DFT results

Task: estimate the r²SCAN result for CuNb (space group Cmcm, No. 63).
Answer: unscreened intraband plasma energy 5.53 eV, minimum principal-axis bare plasma energy ħω_p,min 3.55 eV, energy of the lowest-lying plasmon 16.57 eV, −ε_1/ε_2 at 633 nm 0.40, opaque-surface solar absorptance α_sol 35 % and luminous transmittance T_lum for a 10 nm thin film 21 %

Task: estimate the r²SCAN result for Zn3AuNi2Hf3 (space group P-62m, No. 189).
Answer: unscreened intraband plasma energy 3.74 eV, minimum principal-axis bare plasma energy ħω_p,min 2.58 eV, energy of the lowest-lying plasmon 14.29 eV, opaque-surface solar absorptance α_sol 44 %, luminous transmittance T_lum for a 10 nm thin film 14 % and hyperbolic bandwidth 0.00 eV

Q: What does r²SCAN give for Ga6RhCa (space group P4/mmm, No. 123)?
A: The unscreened intraband plasma energy is 5.65 eV, the minimum principal-axis bare plasma energy ħω_p,min is 4.72 eV, the energy of the lowest-lying plasmon is 14.22 eV, the −ε_1/ε_2 at 633 nm is 0.12, the opaque-surface solar absorptance α_sol is 35 % and the luminous transmittance T_lum for a 10 nm thin film is 22 %.

Q: What does r²SCAN give for Ta2NiAl3 (space group R-3m)?
A: The unscreened intraband plasma energy is 3.55 eV, the minimum principal-axis bare plasma energy ħω_p,min is 3.43 eV, the energy of the lowest-lying plasmon is 19.63 eV, the opaque-surface solar absorptance α_sol is 46 %, the luminous transmittance T_lum for a 10 nm thin film is 24 % and the hyperbolic bandwidth is 0.00 eV.

Q: What does r²SCAN give for RuSi (space group P21/c)?
A: The unscreened intraband plasma energy is 3.24 eV, the minimum principal-axis bare plasma energy ħω_p,min is 2.28 eV, the opaque-surface solar absorptance α_sol is 52 %, the luminous transmittance T_lum for a 10 nm thin film is 25 % and the mean interband ε″ (800–2500 nm) is 20.

Task: estimate the r²SCAN result for TiFe2Ir (space group F-43m).
Answer: unscreened intraband plasma energy 3.20 eV, energy of the lowest-lying plasmon 15.17 eV, opaque-surface solar absorptance α_sol 39 %, luminous transmittance T_lum for a 10 nm thin film 19 % and mean interband ε″ (800–2500 nm) 59

Task: estimate the r²SCAN result for ZnRh2Sc (space group P4/mmm, No. 123).
Answer: unscreened intraband plasma energy 5.12 eV, minimum principal-axis bare plasma energy ħω_p,min 4.79 eV, energy of the lowest-lying plasmon 12.49 eV, −ε_1/ε_2 at 633 nm 0.09, opaque-surface solar absorptance α_sol 44 % and luminous transmittance T_lum for a 10 nm thin film 29 %

Q: What does r²SCAN give for AlPtTm (space group Pnma, No. 62)?
A: The unscreened intraband plasma energy is 3.81 eV, the minimum principal-axis bare plasma energy ħω_p,min is 3.05 eV, the energy of the lowest-lying plasmon is 15.32 eV, the −ε_1/ε_2 at 633 nm is 0.19, the opaque-surface solar absorptance α_sol is 42 % and the luminous transmittance T_lum for a 10 nm thin film is 31 %.

Q: What does r²SCAN give for PdTi2Ge2 (space group C2/m, No. 12)?
A: The unscreened intraband plasma energy is 2.16 eV, the minimum principal-axis bare plasma energy ħω_p,min is 1.97 eV, the energy of the lowest-lying plasmon is 18.02 eV, the opaque-surface solar absorptance α_sol is 46 %, the luminous transmittance T_lum for a 10 nm thin film is 26 % and the hyperbolic bandwidth is 0.00 eV.

Q: What does r²SCAN give for ZnCuLaSi2 (space group I-4m2, No. 119)?
A: The unscreened intraband plasma energy is 3.71 eV, the minimum principal-axis bare plasma energy ħω_p,min is 3.26 eV, the energy of the lowest-lying plasmon is 14.86 eV, the opaque-surface solar absorptance α_sol is 46 %, the luminous transmittance T_lum for a 10 nm thin film is 21 % and the hyperbolic bandwidth is 0.00 eV.

Q: What does r²SCAN give for YScNi2Al4 (space group Amm2)?
A: The unscreened intraband plasma energy is 3.87 eV, the minimum principal-axis bare plasma energy ħω_p,min is 2.86 eV, the energy of the lowest-lying plasmon is 15.05 eV, the −ε_1/ε_2 at 633 nm is 0.11, the opaque-surface solar absorptance α_sol is 44 % and the luminous transmittance T_lum for a 10 nm thin film is 24 %.

Q: What does r²SCAN give for NbZr2Sc3N6 (space group C2/m, No. 12)?
A: The unscreened intraband plasma energy is 5.24 eV, the minimum principal-axis bare plasma energy ħω_p,min is 4.52 eV, the energy of the lowest-lying plasmon is 14.58 eV, the −ε_1/ε_2 at 633 nm is 2.0, the opaque-surface solar absorptance α_sol is 35 % and the luminous transmittance T_lum for a 10 nm thin film is 71 %.